Calculated properties

We ran harmonic transition-state theory on r2SCAN+rVV10//rev-vdW-DF2 on the elementary step AlH(CH3)2* → AlH(CH3)* + CH3* on Al3Sc(111) (Al/Sc termination) precovered with 8.6 Cl per nm² (periodic surface cell of 1.16 square nanometres) (remark: the same calculation in rev-vdW-DF2 missed its lab check on clean surfaces' barriers; an adsorbed state may be short-lived) and found that its log10 of the reverse rate coefficient in s⁻¹ per surface site at 300 °C, for unit coverages of the reacting species is 2.3. When gaseous Fe2(ptac)4(OEt)2 (from the crystalline phase in P-1 with Z_prim = 1) is calculated with r2SCAN on an unrelaxed geometry taken from a crystal, the E(S = 4) − E(S = 5) is 61 kJ mol⁻¹, the E(S = 3) − E(S = 5) is 139 kJ mol⁻¹, the E(S = 2) − E(S = 5) is 159 kJ mol⁻¹, the E(S = 1) − E(S = 5) is 169 kJ mol⁻¹, the energy of the broken-symmetry S = 0 state relative to the S = 5 state is 171.0 kJ/mol and the E(S = 0) − E(S = 5) is 280 kJ mol⁻¹. When a F_i center in zeta-diniobium pentoxide is calculated with HSE (remark: a lower state may be missing; a further charge may be stable; this method missed its lab check), the lowest charge state that is stable is -1 e. When thermal ALD of Co on Co(0001) from Co(acac)2, then B2H6 (doses: 10 Pa for 2 s then 100 Pa for 10 s, with 5 s purges, acac: acetylacetonate) is calculated with a mean-field microkinetic model on rev-vdW-DF2 (worse than guessing on published processes) (remark: this model missed its lab check; may miss an oxide, with no Hubbard U; the model has no sink for the precursor's carbon, so any that stays limits growth; saturation is unsure, as dense layers rebuild the surface; no growth of Co, with solid B6O favoured; that may be false, as this functional puts deposition too far uphill), the net Co deposition per ALD cycle at 100 °C is 0.00 atoms/nm². We ran harmonic transition-state theory on RPBE//rev-vdW-DF2 on the loss of one H atom from adsorbed HCN to the Ni/Si-terminated NiSi(111) surface, leaving CN* and H* and found that its log10 of the reverse rate coefficient in s⁻¹ per surface site at 300 °C, for unit coverages of the reacting species is 4.3. When the reaction Al(C2H5)(acac)* → Al(acac)* + C2H5* on Al/Cu-terminated η2-CuAl(001) (axes b < c < a) (acac: acetylacetonate) is calculated with RPBE//rev-vdW-DF2 (remark: the barrier may be too low, as DFT didn't follow the whole path; a much lower path may exist), the barrier height from the adsorbed reactant to the transition state is 1.30 eV. When the Al_La-V_O associate in hexagonal lanthanum sesquioxide (P-3m1, #164) (charge +1, at a 6-fold site of O, C1 but nearly Cs symmetry, local vibrational mode: the 3rd highest of 4, mostly of atoms other than the defect's Al) is calculated with r²SCAN (remark: its lab check passed, but had no case like this), the mode frequency (harmonic) is 657 cm-1 and the harmonic wavenumber after ¹⁶O → ¹⁸O isotopic substitution of one oxygen atom 1.81 Å from the defect's aluminum is 644 cm-1. When tin diffusion via vacancies in vanadium(III) nitride (P-6m2, #187) (substituting for V, as a complex with a vacant V site) is calculated with optB86b-vdW on r2SCAN geometries (remark: the same calculation in r2SCAN missed its lab check; a structure wasn't relaxed in its final electronic state), the E_a for diffusion at constant c_v is 2.07 eV. When the reaction Ga(CH3)3(g) → Ga(CH3)2* + CH3* (dissociative adsorption; Ga(CH3)2 goes to the Sb atom and CH3 to the In atom) at two bonded surface atoms (bare In and bare Sb) on clean InSb (110) (1.80 nm² simulation cell) is calculated with RPBE//r2SCAN+rVV10 (remark: r2SCAN+rVV10 missed its lab check on barriers), the activation barrier from the adsorbed state is 0.25 eV, the ΔE‡ measured from the infinitely separated reactants is 0.58 eV, the activation energy of the reverse reaction is 0.41 eV and the overall reaction barrier, maximum energy rise from any state to a subsequent state is 0.58 eV. When WF6 on an initially clean, non-crystalline HfO2 surface (coverage 0.84 per nm², reacted: split into WF5 (on Hf and O) and F (on Hf), 1 W-F bond opened) is calculated with rev-vdW-DF2//r2SCAN+rVV10 (remark: not checked against measurements; one small patch, and a learned potential made the glass; other products may be lower), the reactive adsorption energy E_ads vs. gas-phase adsorbate (more negative = stronger binding) is -2.64 eV. When N on Te's site next to a vacancy of Te in ZnTe (F-43m) (charge +1, Cs symmetry) is calculated with r²SCAN (remark: the structure may be metastable in r2SCAN; further local modes may be missing), the ⟨d(N–Zn)⟩ (defect N, 4 neighbors, 64-site cell, 1 k-point) is 1.979 Å and the net spin magnetic moment is 0 μB. When the C_Si-Mg_Si associate in 4H-carborundum (4H polytype, charge 0, spin 1, on the hexagonal site of Si and the quasi-cubic site of Si, about C1 symmetry, nucleus: C with 3 Si at 1.85 to 1.86 Å, with the most spin) is calculated with r2SCAN on HSE06 geometries (remark: the ground state is unsure), the integrated spin magnetization in the atom's Voronoi volume is 0.726 electrons. When the ligand transfer F* + SiCl4 → Cl* + SiFCl3, which hands Cl to a top Ca atom (originally bonded to 7 F) on CaF2(111) slab (in-plane supercell area: 1.52 nm2) is calculated with transition-state theory on ωB97M-V//r2SCAN+rVV10 (remark: r2SCAN+rVV10 missed its lab check on barriers; this method's largest rise lies between other states), the log10 of the first-order rate constant in s⁻¹ for reaction of the adsorbed reactant at 150 °C is 8.1, the log10 of the first-order rate constant in s⁻¹ for reaction of the adsorbed reactant at 250 °C is 9.0 and the log10 of the first-order rate constant in s⁻¹ for reaction of the adsorbed reactant at 350 °C is 9.5. We ran r²SCAN on scandium diffusion via vacancies in tantalum heminitride (P-31m, #162) (on the Ta sublattice, in a pair with one Ta vacancy) (remark: not checked against measurements) and found that its solute–vacancy binding energy (positive = attractive) is -0.01 eV. We ran transition-state theory with Eckart tunneling on CCSD(T)//ωB97X-D3(BJ) on the ligand-exchange pathway from SiHBr3 + BH3 to SiH2Br2 + BH2Br in the gas phase (remark: not checked against measurements; its basis overbinds saddles with such heavy atoms, so the barrier is probably too low) and found that its log10(k_∞/cm³ molecule⁻¹ s⁻¹) at 100 °C is -21.7, its log10(k_∞/cm³ molecule⁻¹ s⁻¹) at 200 °C is -20.0, its log10(k_∞/cm³ molecule⁻¹ s⁻¹) at 300 °C is -18.8 and its log10(k_∞/cm³ molecule⁻¹ s⁻¹) at 400 °C is -17.9. When an O atom (of a hydroxyl; neighbours Ga at 1.92 Å (which has 5 O), In at 2.12 Å (5 O); H at 0.968 Å; 0.97 Å from the defect) at an O vacancy holding two H (charge +2; as one H on metal and a hydroxyl; the missing O was bonded to 3 Ga; nearest metals Ga at 1.9 Å, Ga at 1.9 Å, Ga at 3.1 Å, Ga at 3.8 Å and Ga at 3.9 Å) in amorphous In-Ga oxide (In:Ga = 1:5) is calculated with HSE06 ΔSCF on r2SCAN geometries (remark: a learned potential made the glass; without the cell's charged background, about 0.2 eV higher per unit of positive charge), the O 1s core-level binding energy shift relative to the O average in the defect-free film is 1.97 eV.